Calculated properties

At the vdW-DF-cx level, PdNi(0 0 1) (space group Pmmn) (t_film = 21.6 Å) shows an electron work function of 4.59 eV.